[HSE06 on r²SCAN geometries] amorphous multicomponent oxide with In, Ga and Zn cations in a mole ratio of 5:1:3, In atom (bonded to 5 O; 2.94 Å from the defect) at interstitial H (charge +1; as a hydroxyl; nearest metals In at 2.5 Å, In at 2.7 Å, Zn at 2.8 Å, In at 2.9 Å and In at 3.0 Å) (remark: such values missed their lab check, which had only other elements; a learned potential made the glass): quadrupole coupling C_Q of ¹¹⁵In = -171 MHz
[r²SCAN] amorphous InGaZnO4 of low density (4.75 g/cm³), In atom (bonded to 5 O; 3.92 Å from the defect) at an O vacancy (charge 0; the missing O was bonded to 1 In, 2 Ga and 1 Zn; nearest metals Ga at 1.6 Å, In at 2.1 Å, Ga at 2.2 Å, Zn at 2.5 Å and Ga at 2.9 Å) (remark: such values missed their lab check, which had only other elements; a learned potential made the glass): quadrupole coupling C_Q of ¹¹⁵In = -189 MHz, field-gradient asymmetry η = 0.84
[r²SCAN with semicore states] amorphous multicomponent oxide with In, Ga and Zn cations in a mole ratio of 10:1:1, In atom (bonded to 4 O at 2.01 to 2.06 Å), sample 4, generated by quenching, no defect introduced (remark: such values missed their lab check, which had only other elements; a learned potential made the glass; the sign means little, as η is near 1): quadrupole coupling C_Q of ¹¹⁵In = 92 MHz
[LAK on r²SCAN geometries] amorphous In-Ga-Zn oxide (In:Ga:Zn = 3:1:2), In atom (bonded to 6 O; to 5 O without the defect; 2.59 Å from the defect) at interstitial H (charge -1; as a hydroxyl; nearest metals In at 2.6 Å, In at 2.6 Å, Ga at 2.7 Å, Zn at 2.8 Å and In at 3.1 Å) (remark: such values missed their lab check, which had only other elements; a learned potential made the glass; it may ionize in a larger cell; metals trap two of the electrons, and in HSE06 such forms are almost never as stable as charge +1): quadrupole coupling C_Q of ¹¹⁵In = 125 MHz
[r²SCAN] In2O3 in the amorphous state, In atom (bonded to 6 O at 2.16 to 2.36 Å), sample 4, generated by quenching, no defect introduced (remark: such values missed their lab check, which had only other elements; a learned potential made the glass): quadrupole coupling C_Q of ¹¹⁵In = 190 MHz, field-gradient asymmetry η = 0.52
[r²SCAN] amorphous In-Zn oxide (In:Zn = 1:1), In atom (bonded to 6 O; to 5 O without the defect; 2.55 Å from the defect) at interstitial H (charge -1; as a hydroxyl; nearest metals Zn at 2.2 Å, Zn at 2.4 Å, In at 2.6 Å, In at 2.6 Å and In at 2.7 Å) (remark: such values missed their lab check, which had only other elements; a learned potential made the glass; metals trap two of the electrons, and in HSE06 such forms are almost never as stable as charge +1; includes a lasting rearrangement of the glass; the sign means little, as η is near 1): quadrupole coupling C_Q of ¹¹⁵In = 125 MHz, field-gradient asymmetry η = 0.90
[LAK on r²SCAN geometries] non-crystalline In-Ga oxide of metal composition In:Ga = 1:1, In atom (bonded to 5 O; to 6 O without the defect; 2.03 Å from the defect) at an O vacancy (charge 0; the missing O was bonded to 2 In and 1 Ga; nearest metals Ga at 1.7 Å, In at 1.9 Å, In at 2.0 Å, Ga at 3.7 Å and In at 3.7 Å) (remark: such values missed their lab check, which had only other elements; a learned potential made the glass; the structure isn't a minimum in HSE06): quadrupole coupling C_Q of ¹¹⁵In = 62 MHz
[HSE06 on r²SCAN geometries] amorphous multicomponent oxide with In, Ga and Zn cations in a mole ratio of 2:1:1, In atom (bonded to 5 O at 2.08 to 2.33 Å), sample 5, generated by quenching, no defect introduced (remark: such values missed their lab check, which had only other elements; a learned potential made the glass; the sign means little, as η is near 1): quadrupole coupling C_Q of ¹¹⁵In = -147 MHz
[r²SCAN with semicore states] non-crystalline In-Ga oxide of metal composition In:Ga = 3:1, In atom (bonded to 5 O at 2.08 to 2.24 Å), sample 3, generated by quenching, no defect introduced (remark: such values missed their lab check, which had only other elements; a learned potential made the glass): quadrupole coupling C_Q of ¹¹⁵In = -211 MHz
[HSE06 on r²SCAN geometries] amorphous multicomponent oxide with In, Ga and Zn cations in a mole ratio of 2:3:1, In atom (bonded to 6 O; 2.87 Å from the defect) at interstitial H (charge -1; as a hydroxyl; nearest metals Ga at 2.5 Å, Ga at 2.6 Å, Ga at 2.6 Å, In at 2.9 Å and In at 2.9 Å) (remark: such values missed their lab check, which had only other elements; a learned potential made the glass; it may ionize in a larger cell; metals trap two of the electrons, and in HSE06 such forms are almost never as stable as charge +1; the sign means little, as η is near 1): quadrupole coupling C_Q of ¹¹⁵In = -158 MHz
[r²SCAN with semicore states] amorphous multicomponent oxide with In, Ga and Zn cations in a mole ratio of 4:1:1, In atom (bonded to 6 O at 2.06 to 2.58 Å), sample 3, generated by quenching, no defect introduced (remark: such values missed their lab check, which had only other elements; a learned potential made the glass): quadrupole coupling C_Q of ¹¹⁵In = 273 MHz
[r²SCAN] amorphous multicomponent oxide with In, Ga and Zn cations in a mole ratio of 3:1:1, In atom (bonded to 5 O and 1 H; to 6 O without the defect; 2.03 Å from the defect) at an O vacancy holding two H (charge +2; as one H on metal and a hydroxyl; the missing O was bonded to 3 In and 1 Ga; nearest metals Ga at 1.7 Å, In at 2.3 Å, In at 2.6 Å, In at 2.9 Å and In at 3.3 Å) (remark: such values missed their lab check, which had only other elements; a learned potential made the glass): quadrupole coupling C_Q of ¹¹⁵In = 200 MHz, field-gradient asymmetry η = 0.89
[r²SCAN] amorphous multicomponent oxide with In, Ga and Zn cations in a mole ratio of 4:2:3, In atom (bonded to 5 O; 3.21 Å from the defect) at an O vacancy (charge 0; the missing O was bonded to 1 In, 1 Ga and 1 Zn; nearest metals Ga at 1.5 Å, In at 1.7 Å, Zn at 2.3 Å, In at 3.2 Å and Zn at 3.4 Å) (remark: such values missed their lab check, which had only other elements; a learned potential made the glass; the sign means little, as η is near 1): quadrupole coupling C_Q of ¹¹⁵In = 137 MHz, field-gradient asymmetry η = 0.91
[LAK on r²SCAN geometries] amorphous In-Ga-Zn oxide (In:Ga:Zn = 1:3:6), In atom (bonded to 5 O at 2.03 to 2.47 Å), defect-free, quenched sample 1 (remark: such values missed their lab check, which had only other elements; a learned potential made the glass): quadrupole coupling C_Q of ¹¹⁵In = 263 MHz
[r²SCAN] amorphous In-Zn oxide (In:Zn = 5:1), In atom (bonded to 6 O; to 5 O without the defect; 2.99 Å from the defect) at interstitial H (charge -1; as a hydroxyl; nearest metals In at 2.4 Å, In at 2.6 Å, In at 2.6 Å, In at 2.9 Å and In at 3.0 Å) (remark: such values missed their lab check, which had only other elements; a learned potential made the glass; it may ionize in a larger cell; metals trap two of the electrons, and in HSE06 such forms are almost never as stable as charge +1; includes a lasting rearrangement of the glass; the sign means little, as η is near 1): quadrupole coupling C_Q of ¹¹⁵In = -65 MHz, field-gradient asymmetry η = 0.92
[r²SCAN] amorphous In-Zn oxide (In:Zn = 1:5), In atom (bonded to 5 O; 3.33 Å from the defect) at an O vacancy holding one H (charge +1; as H on metal; the missing O was bonded to 4 Zn; nearest metals Zn at 1.8 Å, Zn at 1.8 Å, Zn at 2.4 Å, Zn at 2.9 Å and Zn at 3.1 Å) (remark: such values missed their lab check, which had only other elements; a learned potential made the glass): quadrupole coupling C_Q of ¹¹⁵In = 92 MHz, field-gradient asymmetry η = 0.86